β-TaNO, (001) slab, 10.1 Å film by LAK (remark: doubtful: it includes the strain energy of another functional's geometry) → surface energy 1.6 J/m2